First-principles data

Formula & Space group & System & Functional & Remark & Vacancy trapping energy of interstitial oxygen neglecting zero-point energy (positive when trapping is favorable) [eV] & Zero-point-corrected vacancy binding energy E$_{bind}$ of interstitial O (ZPE from r2SCAN, positive when binding is favorable) [eV] \\
\hline
Ta4N5 & I4/m & O trapped at a vacancy of Ta, O next to 3 Ta and 1 N, host N displaced off the lattice sites & r2SCAN+rVV10 on rescaled r2SCAN geometries & not checked against measurements & 0.67 & 0.70 \\